[r²SCAN] CaGe2NbO7 (C2): specific heat at constant volume at 298 K = 0.521 kJ/(kg K)